Calculated properties

| Compound | Symmetry | System | Method | Remark | Result |
|---|---|---|---|---|---|
| Mg4In3 | Immm | - | MACE-MPA-0 (machine-learned potential) | - | cell volume per atom 23.5 Å³/atom |
| L12 Pt3V | - | Y-for-vanadium substitution, 1 in 8 | DFT (r2SCAN) | - | density of states N(E) averaged over approximately EF ± 0.4 eV 0.828 states/eV per atom; electron spin polarization in an energy window around EF 56.59 %; maximum spin magnetic moment on a single atom 1.810 μB |
| BiSnAg4 | F-43m, #216 | neutral missing Ag atom, 24-atom cell, from the pure elements | DFT-LDA | doubtful: it includes the strain energy of another functional's geometry | formation enthalpy 0.94 eV |
| Ag3AuSe2 | I4132 | Pb substituting for Au, 1 in 4 | DFT (r2SCAN) | - | ΔE_sub 1.02 eV |